Simulation summary

| Formula | Symmetry | Method | Mean electron effective mass [electron masses] |
|---|---|---|---|
| monoclinic Cs2Np2O7 | C2/m | DFT-r2SCAN | 3.70 |
| rhombohedral Ba2HgO3 | R-3m | DFT-r2SCAN | 1.30 |